{"compound": "Co5Fe3", "space_group": "I4/mmm", "method": "DFT-HSE06", "remark": "doubtful: it includes the strain energy of another functional's geometry", "ΔH_mix from the Fm-3m end members Fe and Co [meV/atom]": -744.4}